Simulation summary

2H-aluminium nitride, Li_Al-Ti_Al pair, charge +1, spin 1, about C1 symmetry, nucleus: Al with 4 N at 1.86 to 1.89 Å, 1.89 Å from the atom with the most spin; HSE06 (remark: the ground state is unsure; the isotropic part lacks core polarization); ²⁷Al principal hyperfine constant A_ii (smallest in magnitude): -12.4 MHz; aluminum-27 A-tensor principal value ranked second by magnitude: -13.8 MHz; largest-magnitude principal component of A(²⁷Al): -14.1 MHz
sapphire (aluminum(III) oxide), N_O-Zn_Al pair, charge 0, spin 1, about C1 symmetry, nucleus: Al with 5 O at 1.84 to 1.96 Å and 1 N at 1.94 Å, 1.94 Å from the atom with the most spin; HSE06 (remark: the isotropic part lacks core polarization); ²⁷Al principal hyperfine constant A_ii (smallest in magnitude): -8.78 MHz; aluminum-27 A-tensor principal value ranked second by magnitude: -15.8 MHz; largest-magnitude principal component of A(²⁷Al): -15.9 MHz